DFT results

BEEF-vdW predicts that MgScTiCSn (Pmmm) has a mean density of states in a window of roughly ±0.4 eV centred on EF of 0.598 states/eV per atom and an enthalpy of mixing ΔH_mix from the P4/mmm end members MgSc₂CSn and MgTi₂CSn of 17.51 meV atom⁻¹.

vdW-DF-C09 predicts that Ga₄NAs₃ (Cm) has a mean density of states in a window of roughly ±0.4 eV centred on EF of 0.079 states/eV per atom.